When ZnHgSTe (I2₁2₁2₁) is calculated with HSE06, the calculated lowest direct band-gap energy E_dir is 1.188 eV.

When AlIn₂PSb₂ (P1) is calculated with r²SCAN0+SOC, the calculated band gap is 1.8 eV.

We ran PBEsol on Al₃P₂Sb (Imm2) (remark: without LO-TO splitting) and found that its highest-frequency Γ mode without LO–TO splitting is 428 cm-1.

When Sn₂TiZr₅ (I4/mmm) (+1.5% shear deformation between [001] and [110]) is calculated with r²SCAN, the electronic density of states near the Fermi level (within about 0.2 eV) is 1.115 states/eV per atom, the strain energy per atom is 1.221 meV per atom and the stress in shear is 1.196 GPa.

We ran r²SCAN+D3(BJ)+SOC on In₂CsRbSe₄ (P6̄m2) and found that its enthalpy of formation is -1.0 eV per atom.

We ran PET-OMat-S (machine-learned potential) on TiCr2 (Fd-3m) (+1% uniaxial strain along [111], other dimensions held) (remark: without LO-TO splitting) and found that its highest-frequency Γ mode without LO–TO splitting is 406 cm-1.

When rock salt barium telluride (Fm3̄m) (+1.5% (001) biaxial strain) is calculated with WC, the calculated band gap is 1.4 eV.

We ran HSE06 on W₂Hf₂CN₂ (Imm2) and found that its electronic density of states near the Fermi level (within about 0.2 eV) is 0.354 states/eV per atom.